We ran transition-state theory on r²SCAN+rVV10 on RuO4 adsorbed on a full inhibitor layer of butanethiol (bound by BuSH → C4H9S* + ½ H2; 6.1 per nm²), less one molecule per cell, on bare Cu(111) (1.48 nm² cell, gas at 10 Pa) (remark: not checked against measurements; with estimated vibrations) and found that its log10 θ_mol,eq (fractional, non-reactive) at 250 °C is 0.0.

We ran DD-RSH-CAM on the point defect Feᵢ in zincblende aluminium phosphide (remark: a lower state may be missing; less sure for a partly filled d or f shell; this method missed its lab check) and found that its (2+/1+) CTL above the VBM is 1.46 eV and its (2+/1+) CTL below the CBM is 1.03 eV.

When the loss of SH from LaCl₂(SH) to give LaCl₂ in the gas phase is calculated with PBE0-D3(BJ)//ωB97X-D3(BJ) (remark: not checked against measurements), the BDE at 0 K is 3.93 eV.

We ran RPBE//rev-vdW-DF2 on the reaction Al(CH3CH(CH2)CH3)(N(CH3)2)* → Al(CH3CH(CH2)CH3)* + N(CH3)2* on Al-terminated γ-TiAl(110) and found that its barrier height from the adsorbed reactant to the transition state is 0.62 eV.

We ran r²SCAN+rVV10 + harmonic transition-state theory on rescaled r²SCAN geometries and vibrations on F hopping between interstitial positions in Mo₃Al (Pm3̄n) (at 1 bar F₂, assuming a dilute solution and no compound formation) (remark: not checked against measurements) and found that its log10 P (permeability in atoms/m/s, T = 100 °C) is -1.8, its log10 P (permeability in atoms/m/s, T = 400 °C) is 7.0 and its log10 P (permeability in atoms/m/s, T = 800 °C) is 11.1.

When SiH₂I₂ adsorbate on Si-terminated RhSi(011) with the MnP structure (lattice axes b < a < c) is calculated with RPBE//rev-vdW-DF2 (remark: the same calculation in rev-vdW-DF2 missed its lab check; some starts fell apart, so it may be short-lived), the E_ads (negative if bound) is 0.29 eV and the E_f [HI(g)/SiH₄(g)/H₂(g) reference] is -0.94 eV.

We ran DFT-PBEsol on a random distribution of silicon vacancies in palladium monosilicide (Pnma) (12% of Si sites, equivalent to 6.2 per 100 total lattice sites) (remark: a cell changed shape, which a film might not allow) and found that its r.m.s. atomic displacement √⟨u²⟩ relative to the lattice sites is 0.10 angstrom and its largest principal strain against the perfect crystal at equal volume (in any cell, uncertain by up to 2 points) is 5.5 %.

When the loss of NH₃ from Mo(CO)₂(NH₃) to give Mo(CO)₂ in the gas phase is calculated with B2GP-PLYP-D3(BJ)//ωB97X-D3(BJ) (remark: not checked against measurements; a ground state's spin is unsure), the BDE at 0 K is 1.45 eV.